DFT-r2SCAN predicts that K4NaLiP18 (P1) has a B_0 of 16 GPa.
DFT-r2SCAN gives Y2Ti3O9 (P212121) a B_0 of 168 GPa.
r2SCAN+rVV10 predicts that Ga2Ge3Se (I-4m2) has a B_0 of 65 GPa.
DFT-r2SCAN predicts that ScAg4 (I4/m) has a B_0 of 103 GPa.
DFT-r2SCAN gives Na5Nd4Si4O16F (I-4) a B_0 of 101 GPa.
DFT-r2SCAN gives ScAg8As (Cmcm) a B_0 of 98 GPa.
DFT-r2SCAN gives LiAg4Au4 (I4/mmm) a B_0 of 113 GPa.
r2SCAN+D4 predicts that Li3Se4 (P-6m2) has a B_0 of 32 GPa.